DFT results

crystal; system; theory; remark; quadrupole coupling C_Q of ¹⁷O [MHz]
InGaZnO4 (amorphous); "O atom (bonded to 1 Ga and 2 Zn; 3.72 Å from the defect) at interstitial H (charge -1; as a hydroxyl; nearest metals Zn at 2.4 Å, Ga at 2.5 Å, Ga at 2.7 Å, Zn at 2.9 Å and Zn at 2.9 Å)"; HSE06 on r²SCAN geometries; "such values missed their lab check; a learned potential made the glass; it may ionize in a larger cell; metals trap two of the electrons, and in HSE06 such forms are almost never as stable as charge +1"; 5.11